Calculated properties

1. (101) surface of α-cristobalite SiO$_{2}$ with 4.9 Q³ silanols/nm², band of the antisymmetric Mo-Cl stretch of Cl bonded to Mo (one mode per cell) at the reacting site after the step O-MoCl4* + N2H4 → O-MoCl3(NHNH2)* + HCl (earlier: MoCl5 binds at O-H and loses Cl as HCl), 1.6 nm² supercell: PBEsol (remark: such values missed their lab check in r2SCAN+rVV10; the product may have lower forms) harmonic frequency ω 431 cm⁻¹